We ran DFT-r2SCAN on BaGeMn4Se3 in Amm2, No. 38 and found that its ρ is 4.68 g/cm3, its E_compound − E_competing phases is 143 meV/atom and its cohesive energy is 3.81 eV atom⁻¹.
When ErNaTe2 in R-3m, No. 166 is calculated with r²SCAN+rVV10, the ρ is 6.06 g/cm3 and the E_compound − E_competing phases is -109 meV/atom.
When Ni3PtS4 in P42/m, No. 84 is calculated with DFT-PBE, the ρ is 6.75 g/cm3, the E_compound − E_competing phases is 31 meV/atom, the cohesive energy is 4.37 eV atom⁻¹ and the DOS at the Fermi level is 0.12 per eV per atom.
We ran DFT-r2SCAN on Be2LaP2 in I4/mmm, No. 139 and found that its ρ is 4.52 g/cm3, its cohesive energy is 4.52 eV atom⁻¹ and its DOS at the Fermi level is 0.24 per eV per atom.
We ran DFT-r2SCAN on ScNi5 in F-43m and found that its ρ is 7.69 g/cm3, its E_compound − E_competing phases is 41 meV/atom, its cohesive energy is 4.78 eV atom⁻¹ and its DOS at the Fermi level is 1.06 per eV per atom.
We ran DFT-r2SCAN on BaClO4Re in I-4, No. 82 and found that its ρ is 4.67 g/cm3, its E_compound − E_competing phases is 127 meV/atom and its cohesive energy is 5.44 eV atom⁻¹.
When MnCrO3(OH) in P21 is calculated with r²SCAN+U, the ρ is 4.86 g/cm3 and the E_compound − E_competing phases is 30 meV/atom.
When BiLaNa2S4 in C2, No. 5 is calculated with r²SCAN+rVV10, the ρ is 4.48 g/cm3, the E_compound − E_competing phases is 4 meV/atom and the cohesive energy is 4.17 eV atom⁻¹.
When F6NaNb in Fm-3m, No. 225 is calculated with r²SCAN+U, the ρ is 2.62 g/cm3.
When FeCo2P in I-4 is calculated with DFT-r2SCAN, the ρ is 7.75 g/cm3, the E_compound − E_competing phases is 89 meV/atom, the cohesive energy is 4.67 eV atom⁻¹ and the DOS at the Fermi level is 0.45 per eV per atom.
We ran r²SCAN+rVV10 on Au3KS2 in P-3m1, No. 164 and found that its ρ is 7.55 g/cm3, its E_compound − E_competing phases is 27 meV/atom and its cohesive energy is 3.52 eV atom⁻¹.
When Al2Cr2S5 in P1, No. 1 is calculated with DFT-r2SCAN, the ρ is 2.96 g/cm3 and the cohesive energy is 4.28 eV atom⁻¹.
When Cs2F7Fe in I4/mmm, No. 139 is calculated with DFT-HSE06, the ρ is 3.84 g/cm3.
When CuInMnSe3 in Cm, No. 8 is calculated with DFT-r2SCAN, the ρ is 5.27 g/cm3, the E_compound − E_competing phases is 16 meV/atom and the cohesive energy is 3.52 eV atom⁻¹.
When Cs2FeO(PO4) in Cc is calculated with r²SCAN+U, the ρ is 4.13 g/cm3.
We ran DFT-r2SCAN on Cu4N2P4U3 in I4/mmm, No. 139 and found that its ρ is 9.57 g/cm3, its E_compound − E_competing phases is 41 meV/atom, its cohesive energy is 5.18 eV atom⁻¹ and its DOS at the Fermi level is 0.42 per eV per atom.
We ran r²SCAN+U on Li3V5O8 in P2/m and found that its ρ is 4.58 g/cm3 and its E_compound − E_competing phases is -3 meV/atom.
We ran r²SCAN+U on CoF6K2Pd in R32, No. 155 and found that its ρ is 4.13 g/cm3 and its E_compound − E_competing phases is 3 meV/atom.
As measured, Co3O4 (Fd-3m) has a density of 6.07 g/cm³ (cubic, 298 K) and a cohesive energy of 4.6535 eV per atom (cubic, 0 K). When Co3O4 in Fd-3m is calculated with r²SCAN+rVV10, the ρ is 6.19 g/cm3, the E_compound − E_competing phases is -90 meV/atom and the cohesive energy is 5.18 eV atom⁻¹.
In experiments on AgF4K (I4/mcm), the density is 3.81 g/cm³ (KBrF4 type, powder, X-ray density). We ran DFT-r2SCAN on AgF4K in I4/mcm, No. 140 and found that its ρ is 3.75 g/cm3, its E_compound − E_competing phases is -82 meV/atom and its cohesive energy is 3.13 eV atom⁻¹.
We ran r²SCAN+rVV10 on ordered CsHg0.5Zn0.5F3 in Fm-3m, No. 225 and found that its ρ is 6.46 g/cm3, its E_compound − E_competing phases is -4 meV/atom and its cohesive energy is 3.46 eV atom⁻¹.
We ran DFT-r2SCAN on B2Co3Lu in P6/mmm, No. 191 (spin-unpolarized) and found that its ρ is 9.95 g/cm3, its cohesive energy is 5.58 eV atom⁻¹ and its DOS at the Fermi level is 0.51 per eV per atom.
When As4Ba4CoCr in P-1, No. 2 is calculated with DFT-r2SCAN, the ρ is 5.25 g/cm3, the cohesive energy is 3.76 eV atom⁻¹ and the DOS at the Fermi level is 0.274 per eV per atom.
We ran DFT-r2SCAN on HgMgMoO4 in F-43m, No. 216 and found that its ρ is 4.08 g/cm3, its E_compound − E_competing phases is 77 meV/atom and its cohesive energy is 4.80 eV atom⁻¹.
When Li6S2Te in Immm, No. 71 is calculated with DFT-PBE, the ρ is 2.41 g/cm3 and the cohesive energy is 3.24 eV atom⁻¹.
We ran DFT-PBE on BBe3Ir2Ni2 in Cmmm, No. 65 and found that its ρ is 11.45 g/cm3, its E_compound − E_competing phases is 45 meV/atom and its cohesive energy is 5.66 eV atom⁻¹.
We ran DFT-r2SCAN on CoRe4Si in I422, No. 97 and found that its ρ is 17.20 g/cm3, its E_compound − E_competing phases is 50 meV/atom, its cohesive energy is 6.70 eV atom⁻¹ and its DOS at the Fermi level is 0.86 per eV per atom.
When Cr3O8 in C2/m is calculated with r²SCAN+rVV10, the ρ is 3.46 g/cm3 and the cohesive energy is 4.90 eV atom⁻¹.
When Cs2NaLi2I5 in C2/m is calculated with r²SCAN+rVV10, the ρ is 3.99 g/cm3, the E_compound − E_competing phases is -7 meV/atom and the cohesive energy is 2.89 eV atom⁻¹.
When InSc6Ti in P-6m2, No. 187 is calculated with DFT-PBE, the ρ is 3.89 g/cm3, the E_compound − E_competing phases is 75 meV/atom, the cohesive energy is 4.12 eV atom⁻¹ and the DOS at the Fermi level is 1.89 per eV per atom.
When BaSb5V3 in Cmmm, No. 65 is calculated with DFT-r2SCAN, the ρ is 6.31 g/cm3, the cohesive energy is 3.61 eV atom⁻¹ and the DOS at the Fermi level is 0.32 per eV per atom.
When MgS2Yb in P4/mmm, No. 123 is calculated with DFT-r2SCAN, the ρ is 5.42 g/cm3, the cohesive energy is 4.39 eV atom⁻¹ and the DOS at the Fermi level is 0.237 per eV per atom.